SrF₃ (P2₁/m)
functional: DFT-r2SCAN
electron effective mass along a: 1.3 mₑ

CrV₃O₉ (C2/c)
functional: r2SCAN+U
effective electron mass at 17° to the c direction: 1.8 mₑ
conduction-band effective mass along b: 1.9 mₑ
electron effective mass m* along a direction tilted 17° from the reciprocal axis a*: 3.9 mₑ

TlCaSBr (R3m)
functional: r2SCAN+rVV10
mn* parallel to the (001) plane: 1.1 mₑ
conduction-band effective mass along c: 1.4 mₑ

ordered K₂NaSb₀.₅As₀.₅ (P6̄m2)
functional: r2SCAN+rVV10
mn* parallel to the (001) plane: 0.16 mₑ
conduction-band effective mass along c: 0.18 mₑ

Pb2PdCl6 (P21/c)
functional: r2SCAN+rVV10
effective electron mass at 2° to the c direction: 3.3 mₑ
conduction-band effective mass along b: 4.0 mₑ
electron effective mass m* along a direction tilted 2° from the reciprocal axis a*: 17 mₑ

Ruddlesden–Popper SrTb₂Fe₂O₇
functional: r2SCAN+U
mn* parallel to the (001) plane: 13 mₑ
conduction-band effective mass along c: 19 mₑ

AgBiSnTe₃ (P2₁/m)
functional: r2SCAN+rVV10
me* (5° from [100]): 0.19 mₑ
conduction-band effective mass along b: 0.22 mₑ
effective mass of electrons at an angle of 5° to the normal of the ab plane: 1.1 mₑ

Ba₅Cr₅O₁₄ (C2/m)
functional: r2SCAN+U
conduction-band effective mass along b: 2.5 mₑ
electron effective mass along a: 6.8 mₑ